Simulation summary

Formula	Case	Functional	Remark	log10(rate on TiN(100) / rate on HfO2) at 150 °C	log10(rate on TiN(100) / rate on HfO2) at 250 °C	log10(rate on TiN(100) / rate on HfO2) at 350 °C
bare TiN(100) versus amorphous HfO2 with 6.7 OH per nm²	initial uptake of tetrakis(dimethylamido)hafnium after the inhibitor butanal (100 Pa; a full layer wherever it stays), precursor at 10 Pa	transition-state theory on rev-vdW-DF2//r2SCAN+rVV10 (no better than guessing on published processes)	this method missed its lab check on sticking probabilities; first steps on ideal surfaces, not a film's selectivity; one patch of a glass that a learned potential made; this approach missed its lab check on selectivity; uptake on HfO2 is rough; uptake on TiN(100) may be too low	-51.9	-44.1	-38.7